Simulation summary

compound, space group, functional, shear modulus G [GPa], tensile modulus [GPa]
AgNiO2, P21/m, DFT (r2SCAN), 24, 65